Computed values

Cs2RbTiF6 (space group I4/m) / DFT (r2SCAN) / largest spin moment on one atom: 0.780 μB